[r²SCAN] Sr2PdAu3Ga4 [P-4m2]: E_f = -0.68 eV atom⁻¹
[r²SCAN+rVV10] NiIr3Sb12 [R-3]: E_f = -0.30 eV atom⁻¹
[r²SCAN+rVV10] LiInTeS [Cc]: E_f = -0.92 eV atom⁻¹
[r²SCAN] TaIr2 [I41/amd]: E_f = -0.72 eV atom⁻¹